formula	system	method	remark	base-10 logarithm of the forward reaction rate constant (s⁻¹) from the adsorbed complex at 100 °C	base-10 logarithm of the forward reaction rate constant (s⁻¹) from the adsorbed complex at 200 °C	base-10 logarithm of the forward reaction rate constant (s⁻¹) from the adsorbed complex at 300 °C	base-10 logarithm of the forward reaction rate constant (s⁻¹) from the adsorbed complex at 400 °C
α-cristobalite SiO2(101) surface with 4.9 single silanol groups/nm²	reaction Y-O-H* + Ti(OMe)4 → Y-O-Ti(OMe)3* + MeOH (next cycle's ligand exchange; following O-H* + YCp3 → O-Y(C5H5)2* + CpH and then O-Y(C5H5)2* + H2O → O-Y(C5H5)(OH)* + CpH and then O-Y(C5H5)(OH)* + H2O → O-Y(OH)2* + CpH; the grafted Y is bonded to three O and one OH of the surface), 1.63 nm² cell	transition-state theory on rev-vdW-DF2//r2SCAN+rVV10	r2SCAN+rVV10 missed its lab check on barriers; a surface group had already gained or lost an atom, unlike in the equation; the products lie above the transition state; the reference surface relaxed to a lower form; the starting fragment isn't quite the equation's	2.8	4.9	6.2	7.2